{"compound": "RuNiCu2", "space_group": "R3m", "method": "r²SCAN", "bulk modulus B [GPa]": 209}
{"compound": "MgCuZn2Se4", "space_group": "No. 121", "method": "GGA-PBEsol", "bulk modulus B [GPa]": 62}